PBE predicts that a neutral missing antimony atom (VSb) (next to 4 S and 2 Te) in a sheet of Sb$_4$S$_3$Te$_3$ (supercell size: 20 atoms) (remark: doubtful) has an E$_{vac}$ − E$_F$ of 4.9 eV.
PBEsol gives MgCdHf$_2$Re$_4$Fe$_4$ [P1, no. 1] a mean atomic volume of 15 Å³ per atom.
LDA predicts that the (010) face of Nb$_2$AsP [Imm2, no. 44] (d$_{slab}$ = 6.8 Å) has an average DOS within approximately ±0.2 eV of the Fermi level of 0.587 states/eV per atom.
PBEsol gives a neutral carbon interstitial (C$_{i}$) in CaIn [I4/mmm, no. 139] (supercell size: 32 atoms, chemical potential limit: In-rich) an E$_{form}$ of 1.7 eV.
LDA predicts that the (11-20) surface of K4BePAs [R3m] (14.2 Å film) has an IP of 2.4 eV.
PBEsol gives neutral interstitial tantalum (Ta$_{i}$) in Ta$_5$NbN$_3$ [Cm, no. 8] (relative to the pure elements, supercell of 27 atoms) (remark: doubtful: it includes the strain energy of another functional's geometry) an E$_{form}$ of 8.9 eV.
PET-MAD-S 1.6 (machine-learned potential) predicts that vanadium substituting for rhenium in rhenium trioxide [P6$_3$22, no. 182] (1-in-6 doping, with +1.5% equibiaxial strain parallel to (0001)) has a substitutional energy of -1.8 eV.
rev-vdW-DF2 predicts that the (010) face of WMo [Cmmm, no. 65] (d$_{slab}$ = 11.1 Å) has an average DOS within approximately ±0.2 eV of the Fermi level of 0.796 states/eV per atom.
PBE+D3(BJ) predicts that phosphorus substituting for sulfur (PS) (site 3 of 3) in Hf$_2$S$_3$Se [P3m1, no. 156] (1 out of 12) has a computed gap between the highest occupied and lowest unoccupied levels of 0.000 eV.
PBEsol predicts that manganese substituting for iron (MnFe) (next to 4 Co and 4 Ni) in Fe$_5$Co$_4$Ni [Cmmm, no. 65] (x_Mn = 10%) (remark: doubtful) has an average DOS within approximately ±0.4 eV of the Fermi level of 0.886 states/eV per atom.
PBEsol predicts that Sc$_3$Ga$_2$N$_5$ [C2/m, no. 12] has a lattice constant a of 10.29 Å, a lattice constant b of 3.109 Å, a c-axis lattice parameter of 7.541 Å, a mass density of 5.422 g/cm^3, an average nearest-neighbor distance of 2.151 Å and a lattice angle β of the conventional cell of 119.1 °.
EAM (force field) gives TiWMo2Al12 [P-1] a mean atomic volume of 17 Å³ per atom.